Computed values

We ran r²SCAN with HSE06's shift on melt-quenched amorphous HfScAlON (23.5 at.% Hf, 12.1 at.% Sc, 4.9 at.% Al, 34 at.% O and 25.6 at.% N) (remark: a learned potential made the glass) and found that its theoretical Tauc-plot optical bandgap is 3.43 eV and its RI at 633 nm is 2.362.
We ran r²SCAN with HSE06's shift on amorphous Ta55Nb37Ba8 oxide (remark: a learned potential made the glass) and found that its theoretical Tauc-plot optical bandgap is 4.40 eV and its RI at 633 nm is 2.117.